Rb4H3Cl (Im-3m), ion: H, by: vacancy, directions: 3 / r2SCAN+rVV10 (on a learned potential's structures, which DFT didn't relax again where its forces were small, with any size correction from that potential's own relaxations) / migration barrier Em for 3D H diffusion by the vacancy mechanism 0.07 eV
tetragonal RaRb2H4 (I-42d), ion: H, by: vacancy, directions: 3 / r2SCAN+rVV10 (on a learned potential's structures, which DFT didn't relax again where its forces were small, with any size correction from that potential's own relaxations) / migration barrier Em for 3D H diffusion by the vacancy mechanism 0.18 eV
tetragonal BaRb2H4 (I-42d), ion: H, by: vacancy, directions: 3 / r2SCAN+rVV10 (on a learned potential's structures, which DFT didn't relax again where its forces were small, with any size correction from that potential's own relaxations) / migration barrier Em for 3D H diffusion by the vacancy mechanism 0.21 eV